* bixbyite In2O3 (Ia-3), N on O's site next to a vacancy of In, charge +4, C1 symmetry, local vibrational mode: the 5th highest of 6 found about its light atoms, mostly of atoms other than the defect's N: r²SCAN (remark: further local modes may be missing) share of the mode's kinetic energy (on an O 1.30 Å from the defect's N) 0.48, share of the mode's kinetic energy (on an O 1.23 Å from the defect's N) 0.24, share of the mode's kinetic energy (on an O 1.24 Å from the defect's N) 0.20, share of the mode's kinetic energy (on the defect's N) 0.08
* amorphous InGaZnO4 (cooled at 270 K/ps), O atom (bonded to 2 In and 2 Ga; 3.30 Å from the defect) at an O vacancy holding two H (charge +2; as one H on metal and a hydroxyl; the missing O was bonded to 1 In, 1 Ga and 2 Zn; nearest metals Ga at 1.8 Å, Zn at 2.1 Å, In at 2.3 Å, Zn at 2.5 Å and Zn at 3.3 Å): LAK on r2SCAN geometries (remark: such values missed their lab check; a learned potential made the glass) quadrupole coupling C_Q of ¹⁷O 2.46 MHz
* amorphous Al2O3 with 7.2 OH per nm², carrying the product of Mo(C6H6)2 → Mo(C6H6)* + C6H6, reaction Mo(C6H6)* + H2 → MoH(C6H6)* + H* (with that H on an atom that held the fragment), 1.11 nm² cell: r2SCAN+rVV10 (remark: one patch of a glass that a learned potential made; the precursor's own reaction is doubtful; the saddle may be that of another motion; the slab has a lower form) H-O distance at the transition state (a bond that the reaction forms) 0.99 Å, Mo-H distance at the transition state (a bond that the reaction forms) 1.75 Å, H-H distance at the transition state (a bond that the reaction breaks) 1.75 Å, lower bound on the transition state's imaginary frequency 46 cm-1
* bare Ru(0001), Cl atom (bonded to Si, and to Ru of the surface) of intact adsorbed SiMe3Cl, coverage 0.99 per nm²: RPBE ΔSCF on r2SCAN+rVV10 geometries (remark: its lab check passed, but had no case like this; at best metastable, as a reacted form is lower) core-level Cl 2p3/2 binding energy (from the Fermi level, calibrated to one measured line) 199.74 eV
* BF$_2$(ads) → BF(ads) + F(ads) on the Mo(321) surface: optB88-vdW//rev-vdW-DF2 (remark: not checked against measurements) reaction energy (each species adsorbed separately) -1.13 eV
* ZrO$_2$ (polar orthorhombic Pca2₁) doped with Al on 6.25% of the cation sublattice and charge-balanced by vacancies on 1.56% of O sites, (111) layer strained biaxially by +1%, random alloy modelled by a single Zr$_{30}$Al$_2$O$_{63}$ SQS, no domain walls, long axis as 1 and polarization direction as 3, fluorite taken as the nonpolar reference: r²SCAN (remark: not checked against measurements) piezoelectric constant d33,f of a clamped film (along its normal) -0.41 pm/V
* H/Si(001)-(2×1), H-covered everywhere but the reaction site, reaction Cl* + H* → HCl(g) (recombinative desorption) at neighbouring atoms of two dimers in one row (Si-Cl and Sn-H), lateral cell area of 2.36 nm²: r2SCAN+rVV10 (remark: this method missed its lab check on barriers; the saddle may be that of another motion) activation barrier 2.25 eV, reverse barrier (from the adsorbed products) 0.04 eV, overall barrier (largest rise from any state to a later one, desorption included) 2.55 eV
* gas-phase reaction [AlHMe2]2 → 2 AlHMe2: CCSD(T)//PBE0-D3(BJ) (remark: not checked against measurements) dissociation enthalpy at 298 K 145.0 kJ/mol
* diamond cubic silicon (Fd$\bar{3}$m), $\mathrm{As_{Si}}$–$\mathrm{C_{Si}}$, lowest formation energy configuration for each q: HSE (remark: the pair may not be bound) transition level above valence band (0/-1) 0.89 eV, pressure coefficient of the transition level's height above the valence band (0/-1) -2 meV/GPa, pressure coefficient of the transition level's depth below the conduction band (0/-1) -16 meV/GPa
* gaseous BMe(NMe3), name: methyl(trimethylamine)boron: ωB97M-V//ωB97X-D3(BJ) change in the cation's energy on relaxing from the neutral's geometry -0.59 eV
* tetragonal (P42/nmc) Hf0.5Zr0.5O2 with Lu on 6.25% of the cation sites and compensating vacancies on 1.56% of the O sites, clamped to the polar phase's (001) plane at -2% biaxial strain, in its own lowest orientation, one quasi-random Hf15Zr15Lu2O63 cell: r2SCAN+rVV10 (remark: not checked against measurements) mean optical permittivity 4.90
* an isolated pair of neutral O and Zr atoms, lowest electronic state found, relative to the separate atoms: scalar-relativistic r2SCAN (remark: not checked against measurements; r2SCAN's free Zr atom has a configuration that isn't the lowest in CCSD(T)) interaction energy (0.8 Å apart) 122.0 eV, interaction energy (0.9 Å apart) 67.40 eV, interaction energy (1 Å apart) 36.09 eV, interaction energy (1.1 Å apart) 17.87 eV, interaction energy (1.2 Å apart) 6.920 eV, interaction energy (1.3 Å apart) 0.171 eV